| compound | symmetry | system | functional | remark | result | expt. |
|---|---|---|---|---|---|---|
| Al₂PAs | P4̄m2, #115 | neutral As vacancy, calculated in a cell of 32 atoms | r2SCANh | doubtful | calculated largest gap near EF 0.619 eV | - |
| (110) ScVGe₄ surface | F222, #22 | film 8.7 angstroms in thickness | PBEsol | - | E_surf 1.39 J/m2 | - |
| GeSiO₄ | P4̄2₁m, #113 | neutral H interstitial, 24-atom supercell, referenced to the pure elements | MS2 | doubtful: it includes the strain energy of another functional's geometry | formation energy 3.22 eV | - |
| Sn | P6/mmm | - | PBEsol | - | density of states N(E) averaged over approximately EF ± 0.4 eV 0.506 states/eV per atom | - |
| (101̄0) 4H-zinc(II) selenide surface | - | film 3.5 angstroms in thickness | r2SCAN | - | calculated smallest direct gap 2.652 eV | bulk ZnSe (cubic, F-43m): band gap 2.6 eV |
| HfZrGeTiO8 | P2 | - | MACE-MPA-0 (machine-learned potential) | - | formation enthalpy -3.01 eV atom⁻¹ | - |
| SrCaZn4P4 | C2/m | - | PW91 | - | calculated smallest direct gap 1.069 eV | - |
| VWCrN₃ | P3m1, #156 | - | LDA | - | density of states N(E) averaged over approximately EF ± 0.4 eV 0.584 states/eV per atom | - |
| MnCo2Ni | Pmm2 | neutral Co vacancy (next to 6 Co, 4 Mn and 2 Ni), 32-atom cell | PBE | - | density of states N(E) averaged over approximately EF ± 0.4 eV 1.426 states/eV per atom; spin polarization near the Fermi level -4.89 %; total spin magnetic moment of the cell 46.33 Bohr magnetons; maximum local spin moment 2.513 Bohr magnetons | - |
| PbSnS₂ | P1̄, #2 | neutral Pb vacancy, 32-atom supercell, referenced to the pure elements | LDA | doubtful: it includes the strain energy of another functional's geometry | formation energy 1.56 eV | - |
| KHg₂ | Imma, #74 | La atom occupying a K lattice site, substituted fraction x = 1/8 | r2SCAN | - | density of states N(E) averaged over approximately EF ± 0.4 eV 0.559 states/eV per atom | - |
| HgSiCSe | - | neutral Si-on-Se antisite in a sheet, under +1.5% of biaxial strain in its plane, 36-atom cell | WC | - | density of states N(E) averaged over approximately EF ± 0.4 eV 0.294 states/eV per atom | - |
| Rh₂CdSn | Fm3̄m, #225 | neutral Cd vacancy, calculated in a cell of 32 atoms | PBEsol | - | average outward breathing displacement of the defect's nearest neighbours -0.005 Å; largest host-atom relaxation distance 0.072 Å | - |
| VTaC₂ | I4₁/amd, #141 | W atom occupying a Ta lattice site, substituted fraction x = 1/8 | PBEsol | - | a 4.304 Å; lattice parameter c 8.560 Å; mean distance between the dopant and its 6 nearest neighbours 2.148 Å; change in average atomic volume -0.559 % | - |
| beta-trisilicon tetranitride | - | neutral N vacancy (site 2 of 2), calculated in a cell of 28 atoms | r2SCAN+D3(BJ) | - | total spin magnetic moment of the cell 1 Bohr magnetons; maximum local spin moment 0.111 Bohr magnetons | - |
| Rb₂PdBiAs | Amm2, #38 | - | PBE | - | ρ_calc 5.188 g/cm^3; average distance from each atom to its closest neighbor 2.977 Å; a 6.580 Å; lattice constant b 7.216 Å; lattice parameter c 15.13 Å; average distance from Rb to its 2 nearest neighbors 3.570 Å | - |
| marcasite-type iron diphosphide | Pnnm, #58 | neutral P-on-Fe antisite, calculated in a cell of 24 atoms | r2SCAN | - | total spin magnetic moment of the cell 1.05 Bohr magnetons; maximum local spin moment 0.657 Bohr magnetons | - |
| BaSi₂ (barium silicide) | - | (112̄0) slab, roughly 10 Å in thickness, outermost Ba sites occupied by La | WC | - | work function Φ 3.87 eV | - |
| (112̄0) PbSnSe₂ surface | R3̄m, #166 | film 4.3 angstroms in thickness | PBEsol | - | E_surf 0.25 J/m2 | - |
| Ti3Ta3C4Si2 | P3m1 | neutral C vacancy (site 3 of 4), 48-atom cell | r2SCAN | - | density of states N(E) averaged over approximately EF ± 0.4 eV 0.385 states/eV per atom | - |
| Sb₂AsPF | C2/m, #12 | - | r2SCAN | doubtful: it includes the strain energy of another functional's geometry | formation enthalpy -0.50 eV atom⁻¹ | - |
| anti-NiAs-type niobium mononitride | - | neutral Nb vacancy, supercell size: 36 atoms, chemical potential limit: N-rich | PET-OMAD-S (machine-learned potential) | - | formation energy -0.95 eV | - |
| (101) Ba₃Sc₂O₆ surface | I4/mmm, #139 | film 8.1 angstroms in thickness | r2SCAN+rVV10 | - | calculated band gap 3.17 eV | - |
| Pb2SeTe | R-3m | (11-20) surface, 8.9 Å film | PBEsol | - | EA 3.87 eV | - |